DFT-r2SCAN gives La₂Zn₃Al₅ (No. 115) a bulk modulus of 77 GPa. DFT-r2SCAN predicts that TaNi₉Si₂ (No. 123) has a bulk modulus of 239 GPa. DFT-r2SCAN predicts that Li6TlIrO6 (R-3m) has a bulk modulus of 103 GPa. r²SCAN+rVV10 gives CsNaS (No. 129) a bulk modulus of 25 GPa.